DFT results

Formula & System & Method & Remark & Result \\
\hline
near-interface O dangling bond bonded to two Hf for a-HfO2 on 1L-WS2 & 1.5 Å into the amorphous HfO2 from interface 2, total charge 0, reaction: O-H → bare O + H on a nearby anion & r2SCAN+rVV10 + harmonic transition-state theory & one path at one site in one model; only H's modes are counted; no tunnelling; not checked against measurements & kinetic isotope effect on the forward rate, hydrogen over deuterium (at 125 °C) 4.0; kinetic isotope effect on the forward rate, hydrogen over deuterium (at 400 °C) 2.5 \\
dangling bond of Si3≡Si• type near the Si(001)/HfSiO4 interface & 0.6 Å into the Si from interface 1, the upper (001) face of Si against HfSiO4, total charge 0, reaction: Si-H + H2O → Si-OH + H2 & r2SCAN + harmonic transition-state theory & one path at one site in one model; only H's modes are counted; no tunnelling; not checked against measurements & kinetic isotope effect on the forward rate, hydrogen over deuterium (at 125 °C) 3.2; kinetic isotope effect on the forward rate, hydrogen over deuterium (at 400 °C) 2.0; kinetic isotope effect on the reverse rate, hydrogen over deuterium (at 125 °C) 1.5; kinetic isotope effect on the reverse rate, hydrogen over deuterium (at 400 °C) 1.6 \\